| Formula | Space group | System | Method | Hole effective mass m$_h$* harmonically averaged over directions [m_0] |
|---|---|---|---|---|
| β-cristobalite SiO2 | I-42d | -2% uniaxial strain along [001] | DFT-PBE | 3.226 |